{"formula": "PuRh2", "sg": "Fd-3m", "xc": "r2SCAN", "DOS(E_F) [per eV per atom]": 1.13}
{"formula": "TaZn16", "sg": "Cmcm", "xc": "r2SCAN", "DOS(E_F) [per eV per atom]": 0.20}
{"formula": "HfZr2Ni2Pd2As4", "sg": "Pm", "xc": "r2SCAN", "DOS(E_F) [per eV per atom]": 0.12}
{"formula": "WP", "sg": "P-6m2", "xc": "r2SCAN", "DOS(E_F) [per eV per atom]": 0.36}
{"formula": "Y3Pt2", "sg": "P4/mbm", "xc": "r2SCAN", "DOS(E_F) [per eV per atom]": 0.54}
{"formula": "V3WTe7Se", "sg": "R3m", "xc": "r2SCAN+rVV10", "DOS(E_F) [per eV per atom]": 0.11}
{"formula": "Sr2Mg3Bi4", "sg": "Cmce", "xc": "r2SCAN+rVV10", "DOS(E_F) [per eV per atom]": 0.26}
{"formula": "CaLaMg2", "sg": "P4/mmm", "xc": "r2SCAN", "DOS(E_F) [per eV per atom]": 0.92}
{"formula": "BaAgInSn2", "sg": "I4mm", "xc": "r2SCAN", "DOS(E_F) [per eV per atom]": 0.37}
{"formula": "Sr2GaSi3", "sg": "Fmmm", "xc": "r2SCAN", "DOS(E_F) [per eV per atom]": 0.44}
{"formula": "Ti3Fe5", "sg": "P4/mmm", "xc": "r2SCAN", "DOS(E_F) [per eV per atom]": 0.76}
{"formula": "Na2Mn2VSe6", "sg": "C2/m", "xc": "r2SCAN", "DOS(E_F) [per eV per atom]": 0.16}